Computed values

Zn2PdF8 (space group C2/m, No. 12) was studied in r²SCAN, where its gap slope with pressure equals 22.1 meV/GPa, its computed gap slope with log volume equals -1.77 eV, its computed least direct gap slope with log volume equals -2.08 eV and its hydrostatic bulk modulus equals 80.3 GPa.